Computed values

tetragonal Hf3Co4Ga (space group P4/mmm) was studied in PET-OMat-S (machine-learned potential), where its lowest zone-centre optic mode frequency (negative when imaginary) equals 77.53 1/cm.
trigonal Sn2In2Te5 (space group P-3m1) was studied in r2SCAN+rVV10, where its density of electronic states g(E) within roughly 0.2 eV on either side of the Fermi level equals 0.190 states/eV per atom.
monoclinic La4As2SSe2 (space group C2/m) ([010] axis strained uniaxially by -1%) was studied in DFT-r2SCAN, where its unit-cell parameter a equals 16.34 Å, its lattice parameter b equals 4.354 Å, its c equals 7.453 Å, its ρ equals 5.731 g/cm³, its average nearest-neighbor distance equals 2.948 Å and its minimum first-shell coordination distance d_min of S equals 2.830 Å.
Within DFT-PBEsol, orthorhombic Ag5Cu3 (space group Amm2) is found to have a density of electronic states g(E) within roughly 0.2 eV on either side of the Fermi level of 0.264 states/eV per atom.
Within PBE0, BaSrTl2I6 (space group R3) (+4.5% uniaxial strain along [0001]) is found to have a computed Eg of 4.8 eV.
Within optB86b-vdW, tetragonal CaNiO (space group P42/mmc) (in the CaNiN lattice) (remark: doubtful: the average over energy may be far from the value at the Fermi level itself, and can even change the other way) is found to have a density of electronic states g(E) within roughly 0.2 eV on either side of the Fermi level of 0.370 states/eV per atom.
ScNi3Si2 (space group P6/mmm) was studied in DFT-r2SCAN, where its ρ equals 5.949 g/cm³, its average nearest-neighbor distance equals 2.398 Å, its unit-cell parameter a equals 4.988 Å, its c equals 3.590 Å and its average distance from the Sc site to its 18 nearest neighbors equals 3.009 Å.
Within MGGAC, monoclinic Ca4SbBr5 (space group C2/m) is found to have a computed Eg of 2.1 eV.
cubic perovskite cesium cadmium fluoride was studied in MS-B86bl, where its computed Eg equals 3.6 eV.
Within EV93, CaTiGe2O7 (space group C2) (+1% biaxial strain in the (001) plane, other dimensions held) is found to have a computed smallest valence-to-conduction band gap at the same k-point of 3.264 eV.
Within DFT-r2SCAN, orthorhombic Ta2Ni5Pd5 (space group Pmmm) ([010] axis strained uniaxially by -3%) is found to have a density of electronic states g(E) within roughly 0.4 eV on either side of the Fermi level of 0.737 states/eV per atom, a strain energy of 6.579 meV per atom and a longitudinal stress in uniaxial tension (+) or compression (−) of -5.030 GPa.
monoclinic MnSnS3 (space group P21/m) (ferromagnetic) was studied in r2SCAN+rVV10, where its net magnetization equals 0.9 μ_B/atom.